* Sr$_{3}$C$_{4}$Te (C2/m): the RPA on formation and cohesion (on r2SCAN's orbitals) RPA formation energy -0.66 eV/atom, atomisation energy per atom within the random phase approximation (RPA) 5.07 eV/atom
* Si$_{3}$BC$_{3}$S (P$\bar{3}$m1): the RPA on formation and cohesion (on r2SCAN's orbitals) RPA formation energy -0.37 eV/atom, atomisation energy per atom within the random phase approximation (RPA) 5.75 eV/atom